YHBrI (P-6m2, No. 187), Hf dopant on an Y site (Hf_{Y}) (site 2 of 2), 1 of 8 replaced
functional: rev-vdW-DF2
substitution energy: 3.03 eV

FeRh3Al2 (P4/mmm, No. 123), Mn dopant on a Fe site (Mn_{Fe}), 1 of 4 replaced
functional: PET-OMat-S (machine-learned potential)
substitution energy: -0.36 eV

hcp cobalt, substitutional Hf (Hf_{Co}), 1 of 36 replaced
functional: DFT-PBEsol
substitution energy: -0.06 eV

CoNi3CuAl5 (P4mm), Zn substituting for Ni (site 1 of 3), 1 in 12
functional: DFT-r2SCAN
remark: doubtful: it includes the strain energy of another functional's geometry
substitution energy: 1.41 eV

perovskite YGaO3, Ge dopant on a Ga site (Ge_{Ga}), 1 of 8 replaced
functional: DFT-PBEsol
substitution energy: 2.54 eV

HfSn3S8 (Pm), Nb substituting for Sn (site 2 of 3), 1 in 6
functional: MACE-MPA-0+D3(BJ) (machine-learned potential)
substitution energy: -1.39 eV

Fe7Ni (P4/mmm, No. 123), Co dopant on a Ni site (Co_{Ni}), 1 of 4 replaced
functional: DFT-PBEsol
remark: doubtful
substitution energy: 0.15 eV

Sr3Sc2Cu2O5Se2 (I4/mmm, No. 139), Sb dopant on a Se site (Sb_{Se}), 1 of 4 replaced
functional: optB88-vdW
remark: doubtful: it includes the strain energy of another functional's geometry
substitution energy: 1.84 eV

Mg3Cd4S6Se (Cm, No. 8), Cl dopant on a S site (Cl_{S}) (site 2 of 6), 1 of 12 replaced
functional: DFT (LDA)
remark: doubtful: it includes the strain energy of another functional's geometry
substitution energy: 0.98 eV

CaSc2Pt3 (P4/mmm, No. 123), Co dopant on a Pt site (Co_{Pt}) (14-fold site), 1 of 12 replaced
functional: DFT-r2SCAN
substitution energy: 2.33 eV

SrYAgSe3 (Cmcm, No. 63), S dopant on a Se site (S_{Se}) (5-fold site), 1 of 18 replaced
functional: DFT-r2SCAN
substitution energy: -0.19 eV

HfPtNi4 (F-43m, No. 216), Co dopant on a Pt site (Co_{Pt}), 1 of 4 replaced
functional: DFT-HSE06
remark: doubtful: the cells may be in different spin or electronic states, so their differences needn't come from the stated change
substitution energy: -0.84 eV

In4AlPSb4 (Cm), Cd substituting for In (site 2 of 4), 1 in 12
functional: r2SCAN+D3(BJ)-ATM
remark: doubtful
substitution energy: 0.55 eV

Ni2AgIn (P-6m2), Hg substituting for Ag (site 2 of 3), 1 in 9
functional: DFT-PBEsol
substitution energy: -0.51 eV

YBiO3 (C2/c), Sn substituting for Bi, 1 in 8
functional: r2SCAN+D3(BJ)
substitution energy: 0.38 eV

TiPdNi4 (F-43m), Au substituting for Pd, 1 in 4
functional: vdW-DF3-opt1
substitution energy: 0.01 eV